BeTe (P4₂/mnm, No. 136) by PET-MAD-S 1.6 (machine-learned potential) -> atomic volume 23.8 A^3/atom
W₃PN₂ (R32, No. 155) by PBEsol -> atomic volume 11.7 A^3/atom
Rb₂SrIn (P4/mmm, No. 123) by HISS+SOC -> atomic volume 58.4 A^3/atom
Ti₃NbV₂Bi₂ (I4mm, No. 107) by PBEsol -> atomic volume 17.5 A^3/atom
Ta₃Mo₂WB₆ (C2, No. 5) by MS0 -> atomic volume 10.6 A^3/atom
MoV4 (P-1) by HSE06 -> atomic volume 13.5 A^3/atom
CuHg₂AlTe₄ (I4̄, No. 82) by r2SCAN -> atomic volume 31.1 A^3/atom
Ta₂Li (P2₁/m, No. 11) by r2SCAN -> atomic volume 17.9 A^3/atom
ordered Mg₀.₈Zn₀.₂Se (R3m, No. 160) by PET-OMat-S (machine-learned potential) -> atomic volume 26.3 A^3/atom
CuMgZnAlTe₄ (I4̄, No. 82) by r2SCAN -> atomic volume 29.2 A^3/atom
ordered CoSn₀.₂₅Si₁.₇₅ (P4̄3m, No. 215) by r2SCAN-L -> atomic volume 13.5 A^3/atom
B₃PSb₂ (P3m1, No. 156) by HISS+SOC -> atomic volume 15.5 A^3/atom
ZrAgGa₅ (P4/mmm, No. 123) by PBEsol -> atomic volume 17.9 A^3/atom
Ta₉Sn₂Pb (C2/m, No. 12), biaxially strained by -3.6% in the (100) plane by PET-OMAD-S (machine-learned potential) -> atomic volume 18.2 A^3/atom
CdHg₂ZnTe₂S₂ (Amm2, No. 38) by HISS -> atomic volume 28.2 A^3/atom
Sc₂ZrTiCu₈ (I4/mmm, No. 139) by PBEsol -> atomic volume 14.2 A^3/atom